| Formula | Symmetry | System | Functional | Remark | Result |
|---|---|---|---|---|---|
| HfZrO4 | C2/m | - | SevenNet-l3i5 (machine-learned potential) | - | modulus of rigidity (Hill average) 41.91 GPa; VRH Young's modulus 116.7 GPa; Voigt-Reuss-Hill Poisson ratio ν_VRH 0.392; longitudinal wave speed cL in a polycrystal 6.082 km s⁻¹; S-wave velocity of the polycrystalline material 2.566 km s⁻¹; Debye temperature from elastic constants 354.2 K |
| orthorhombic Co₂Ni₂Cu | Immm, No. 71 | - | PBEsol | - | magnetization M 0.9 μ_B/atom |
| trigonal GaAlNAs | P3m1, No. 156 | point defect Ge(Ga), site fraction 1/9 | PBE | - | N(E) within ~0.4 eV of EF 0.145 states/eV per atom |
| Ti3Ta2Nb3C4 | P3m1 | - | optB88-vdW | doubtful: it includes the strain energy of another functional's geometry | formation enthalpy -0.6 eV/atom |